Crystal  Space group  Case  Theory  Result
2H delafossite copper aluminum oxide  -  -3% uniaxial strain along [1-100]  PET-OMAD-S (machine-learned potential)  strain energy 7.697 meV per atom; σ (uniaxial, tension positive) -8.395 GPa
MgV$_2$S$_6$  No. 12  -  r2SCAN meta-GGA  hole conductivity effective mass (directional harmonic mean) 1.094 mₑ; highest Γ-point phonon frequency of the simulation cell 544.1 cm⁻¹